| Compound | Symmetry | System | Theory | Result | experiment |
|---|---|---|---|---|---|
| BaPb3 | R-3m | +0.8% (0001) biaxial strain | MS2 | DOS near E_F (about ±0.4 eV) 0.500 states/eV per atom | - |
| NbTa5Mo6 | Immm | - | HSE06 hybrid DFT | DOS near E_F (about ±0.4 eV) 0.641 states/eV per atom | - |
| Mo3IrPtAl3 | P3 | P3 ordering, 58% unlike pairs | DFT (PBEsol) | DOS near E_F (about ±0.4 eV) 0.776 states/eV per atom; Γ-point frequency of the computational cell's topmost phonon branch 477.5 1/cm; configurational energy (R3 ordering taken as zero) -7.009 meV/atom | - |
| Zr7Cr6 | R-3m | lattice parameters set to Ta7Cr6 values | r2SCAN meta-GGA | DOS near E_F (about ±0.4 eV) 0.994 states/eV per atom | - |
| Mn2Ge | P63/mmc | in the ferromagnetic phase | optB88-vdW | DOS near E_F (about ±0.4 eV) 0.982 states/eV per atom; spin polarization ratio near the Fermi energy -12.93 %; max. atomic spin moment m_s 2.340 μB | - |
| Rh4CuZnGa2 | I4mm | - | vdW-DF-C09 | DOS near E_F (about ±0.4 eV) 0.616 states/eV per atom | - |
| SrMn2Al9 | P6/mmm | - | r2SCAN meta-GGA | DOS near E_F (about ±0.4 eV) 0.324 states/eV per atom; spin polarization ratio near the Fermi energy -42.85 %; max. atomic spin moment m_s 1.988 μB | - |
| pyrite-type palladium diselenide | - | P = 6 GPa | DFT (PBEsol) | DOS near E_F (about ±0.4 eV) 0.545 states/eV per atom | - |
| Ni6Al5Ge | Cmmm | - | r2SCAN meta-GGA | DOS near E_F (about ±0.4 eV) 0.385 states/eV per atom | - |
| Pt2NiAgCo8 | P2/m | +1% [010] uniaxial strain | HISS | DOS near E_F (about ±0.4 eV) 0.251 states/eV per atom; spin polarization ratio near the Fermi energy -33.76 %; max. atomic spin moment m_s 2.437 μB | - |
| ordered Hf0.5Zr0.5Ta0.5Nb0.5Sn | Aem2 | - | mBEEF | DOS near E_F (about ±0.4 eV) 0.572 states/eV per atom | - |
| Mn3Fe7Co2Pd2 | P4mm | lattice parameters set to Mn3Fe7Pt2Pd2 values | DFT (PBEsol) | DOS near E_F (about ±0.4 eV) 1.175 states/eV per atom; spin polarization ratio near the Fermi energy -2.86 % | - |
| Cu4SiGeTe6 | Cm | -2.4% biaxial strain in the (100) plane, other dimensions held | DFT (PBEsol) | DOS near E_F (about ±0.4 eV) 0.207 states/eV per atom; strain energy E_s 13.76 meV/atom; average in-plane stress (σ_xx + σ_yy)/2 (tensile > 0) -3.780 GPa | - |
| ordered ScHf0.5Zr1.5Zn3 | I4mm | +2% (001) biaxial strain | DFT (PBEsol) | DOS near E_F (about ±0.4 eV) 0.729 states/eV per atom; strain energy E_s 3.083 meV/atom; average in-plane stress (σ_xx + σ_yy)/2 (tensile > 0) 1.532 GPa | - |
| FeTe | Cmcm | - | AM05 | DOS near E_F (about ±0.4 eV) 1.377 states/eV per atom; max. atomic spin moment m_s 1.753 μB | FeTe (P4/nmm): ordered moment 2.3 μB (for Fe, approximate) |
| TiCo6Ge6 | P6/mmm | -1.5% uniaxial strain along [0001] | HSE06 hybrid DFT | DOS near E_F (about ±0.4 eV) 0.241 states/eV per atom | - |
| ZrPt6Ag | Cmmm | ordered P4/mmm structure | TM | DOS near E_F (about ±0.4 eV) 0.791 states/eV per atom | - |
| Hf3Ti2S5Se5 | Cm | -3% biaxial strain in the (010) plane, other dimensions held | rVV10 | DOS near E_F (about ±0.4 eV) 0.260 states/eV per atom; strain energy E_s 13.46 meV/atom; average in-plane stress (σ_xx + σ_yy)/2 (tensile > 0) -3.324 GPa | - |
| ordered Ni5Sn0.5Si0.5Se2 | Cmmm | -2.4% [001] uniaxial strain | N12 | DOS near E_F (about ±0.4 eV) 0.584 states/eV per atom | - |
| AgBi2F8 | C2/m | - | WC | DOS near E_F (about ±0.4 eV) 0.450 states/eV per atom | - |
| Ni2AgCu6Sn3 | Imm2 | - | DFT (PBEsol) | DOS near E_F (about ±0.4 eV) 0.393 states/eV per atom | - |
| NbVS4 | C2/m | - | rVV10 | DOS near E_F (about ±0.4 eV) 0.479 states/eV per atom; spin polarization ratio near the Fermi energy -29.03 %; max. atomic spin moment m_s 0.979 μB | - |
| Al5Cd | Pmma | lattice parameters set to Al5Zn values | WC | DOS near E_F (about ±0.4 eV) 0.356 states/eV per atom | - |
| LaFeSe3 | Pnma | in the ferromagnetic phase | r2SCAN meta-GGA | DOS near E_F (about ±0.4 eV) 0.416 states/eV per atom; spin polarization ratio near the Fermi energy -38.63 %; max. atomic spin moment m_s 3.379 μB | - |